At the rev-vdW-DF2 level, a bilayer of MoSiGeN4 (N-Si-N-Mo-N-Ge-N from the bottom) on WSi2N4 in AbBcBbA AcCbCcA stacking (anion positions in capital letters, lowest plane first, strained to remove the lattice mismatch) (remark: not checked against measurements) shows a relative stacking energy, referenced to AbBcBbA BaAcAaB of 79.09 meV per unit cell, a van der Waals gap (distance between facing atomic planes) of 3.476 Å and a Δφ (electrostatic potential in vacuum, above minus below) of -570.2 mV.